First-principles data

Task: estimate the LDA result for delta-TiCu.
Answer: electronic density of states near the Fermi level (within about 0.4 eV) 1.228 states/eV per atom

Q: What does r2SCAN give for a (10-10)-oriented surface of Sr2Au3Ga6 intermetallic (space group P-62m, #189) (d_slab = 6.8 Å)?
A: The γ_surf is 0.9 J m⁻².

Q: What does r²SCAN+rVV10 give for the (11-20) surface of KIrF6 (space group R-3m) (3.8 Å film)?
A: The E_vac − E_VBM is 7.2 eV.

Task: estimate the HSE06 result for a neutral sulfur monovacancy (next to 3 Mo) in WMo3S2Te6 (space group Cm, #8) (24-atom supercell).
Answer: computed largest E_g near the Fermi energy 0.282 eV and computed gap between the highest occupied and lowest unoccupied levels 0.282 eV

Q: What does PBEsol give for a chromium-for-germanium substitution in yttrium germanide Y5Ge3 (space group P63/mcm, #193) (1 of 12 replaced) (remark: doubtful)?
A: The total magnetic moment per cell is 2.709 μ_B.

Q: What does PBE0 give for RaCuB2O5 (space group C2, #5) (remark: doubtful)?
A: The computed largest E_g near the Fermi energy is 4.650 eV.

Q: What does MACE-MPA-0 (machine-learned potential) give for Ir3CuAl3 intermetallic (space group Cm, #8)?
A: The volume is 14 A^3/atom.

Task: estimate the PBEsol result for the neutral cadmium self-interstitial in Cd8S7Se (space group Pmm2, #25) (32 atoms per supercell, pure elements as reference).
Answer: defect formation energy 2.6 eV

Q: What does BEEF-vdW give for a (001)-oriented surface of Ta5Ru6Ni intermetallic (space group Immm, #71) (d_slab = 19.1 Å)?
A: The electronic density of states near the Fermi level (within about 0.2 eV) is 0.674 states/eV per atom.

Q: What does MGGAC give for juangodoyite Na2CuC2O6 (space group P21/c, #14) (remark: doubtful: the moment doesn't fit the electron count, so bands are partly filled on this k-mesh)?
A: The maximum spin magnetic moment on a single atom is 0.693 μ_B.

Q: What does WC give for a neutral Cu vacancy (site 2 of 3) in La2Cu4Zn3In (space group P-4m2) (30-atom cell)?
A: The electronic density of states near the Fermi level (within about 0.4 eV) is 0.679 states/eV per atom.

Task: estimate the PBEsol result for K4LiCuAsSb (space group Cm, #8).
Answer: enthalpy of formation -0.4 eV per atom

Task: estimate the r2SCAN result for CaZn3Ta4N4O8 (space group P-42m, #111) (remark: doubtful: the cell and its end members may not have kept one structure).
Answer: enthalpy of mixing ΔH_mix from the I4/mcm end members CaTaNO2 and ZnTaNO2 2.382 meV per atom

Experimentally, Rh (Fm-3m) has a work function of 5.05 eV.
Task: estimate the rMS-RPBEl result for a (0001)-oriented surface of Rh (space group R-3m, #166) (d_slab = 19.6 Å).
Answer: work function Φ 4.9 eV

Q: What does HSE06 give for CaPd2Zn2 (space group I4/mmm) (remark: doubtful: it includes the strain energy of another functional's geometry)?
A: The enthalpy of formation is -0.7 eV per atom.

Q: What does HSE06 give for a nickel-for-indium substitution (site 2 of 2) in γ-InSe (1 of 14 replaced) (remark: doubtful)?
A: The total magnetic moment per cell is 3 μ_B.

Task: estimate the HSE06 result for a (010)-oriented surface of thallium fluoride TlF3 (space group Pnma, #62) (d_slab = 10.6 Å).
Answer: EA 7.5 eV

Task: estimate the PBEsol result for a (110)-oriented surface of Fe3Pd5 intermetallic (space group P4/mmm, #123) (d_slab = 3.8 Å).
Answer: work function Φ 4.9 eV

Q: What does BEEF-vdW give for a (010)-oriented surface of barium indium germanide Ba3In2Ge2 (space group Immm, #71) (d_slab = 10.1 Å)?
A: The work function Φ is 2.8 eV.

Task: estimate the HSE06 result for the (010) surface of TiMo11 (space group Cmmm) (19.9 Å film).
Answer: computed band gap 0.0 eV

Q: What does PBEsol give for a (110)-oriented surface of Zr4Cu3 intermetallic (space group I4/mmm, #139) (d_slab = 11.4 Å)?
A: The electronic density of states near the Fermi level (within about 0.2 eV) is 0.868 states/eV per atom.

Q: What does r2SCAN give for Cd6S5Se (space group C222, #21)?
A: The volume is 26 A^3/atom.

Q: What does PBEsol give for the hafnium zirconium iron arsenide HfZr5FeAs2 (space group Amm2, #38)?
A: The speed of sound (longitudinal, polycrystalline) is 5.203 km s⁻¹, the polycrystalline transverse sound velocity is 2.828 km s⁻¹ and the Debye temperature from elastic constants is 354.3 K.

Q: What does r2SCAN give for a neutral fluorine monovacancy (3-fold site) in lithium calcium uranium fluoride LiCaUF8 (space group I-4, #82) (33 atoms per supercell, pure elements as reference) (remark: doubtful: it includes the strain energy of another functional's geometry)?
A: The defect formation energy is 3.3 eV.